{"formula": "AuAl2", "sg": "Fm-3m", "case": "S trapped at a vacancy of Au, S next to 8 Al", "xc": "r2SCAN+rVV10 on rescaled r2SCAN geometries", "remark": "not checked against measurements; the lowest interstitial has a host atom off its site, which may take a high barrier to reach; in the undisturbed crystal it would dissolve less, bind to vacancies more strongly and perhaps move faster", "ZPE-uncorrected E_bind(S_i–vacancy) with attraction taken as positive [eV]": 3.41, "S–vacancy binding energy (relative to interstitial S, positive for attraction, with r2SCAN ZPE correction) [eV]": 3.43}
{"formula": "trigonal Ni₂Al₃", "sg": "No. 164", "case": "V_Al–S complex, most favorable of the nonequivalent Al sites, S surrounded by 5 Ni and 6 Al atoms", "xc": "RPBE on rescaled r2SCAN geometries", "remark": "not checked against measurements; the lowest interstitial has a host atom off its site, which may take a high barrier to reach; in the undisturbed crystal it would dissolve less, bind to vacancies more strongly and perhaps move faster; includes the vacancy's move to another kind of site", "ZPE-uncorrected E_bind(S_i–vacancy) with attraction taken as positive [eV]": 2.40, "S–vacancy binding energy (relative to interstitial S, positive for attraction, with r2SCAN ZPE correction) [eV]": 2.41}